RPBE ΔSCF on r2SCAN+rVV10 geometries gives a surface Ti atom (bonded to H and 8 Si, and to Se of the adsorbate; level with the adsorbate-free surface's top heavy atom) beside reacted H2Se (split into HSe (on Si and Ti) and H (on Si and Ti)) on pristine C54 TiSi$_{2}$(001) (at a coverage of 0.64/nm²) (remark: its lab check passed, but had no case like this; the thin slab distorts; the surface is metastable, as it has a lower form; its calibration, in a metal, may not carry over; other products may be lower) a core-level Ti 2p3/2 binding energy (from the Fermi level, calibrated to one measured line) of 453.97 eV.
HSE06 ΔSCF on r2SCAN+rVV10 geometries gives a surface Ti atom (bonded to 5 O, and to O of the adsorbate; 2.5 Å below the adsorbate-free surface's top heavy atom) beside intact adsorbed HCOOH on chlorinated rutile TiO2(110), with 2.6 terminal Cl and 2.6 bridging Cl per nm² (at a coverage of 0.87/nm²) (remark: its lab check passed, but had no case like this; its calibration, in a metal, may not carry over; less sure, as electrons probably drifted into a level that the hole pulls down; less sure for a transition metal in a compound) a core-level Ti 2p3/2 binding energy (from the vacuum level of the adsorbate-free surface, calibrated to one measured line) of 464.91 eV.
PBEsol ΔSCF on r2SCAN+rVV10 geometries predicts that a surface Ti atom (bonded to 5 N, and to Zn of the adsorbate; level with the adsorbate-free surface's top heavy atom; one of 2 alike) beside the adsorbed product of the step ZnEt2 → ZnEt* + Et* on pristine TiN(100) (at a coverage of 0.86/nm²) (remark: its lab check passed, but had no case like this; its calibration, in a metal, may not carry over; the product may have lower forms) has a core-level Ti 2p3/2 binding energy (from the Fermi level, calibrated to one measured line) of 454.69 eV.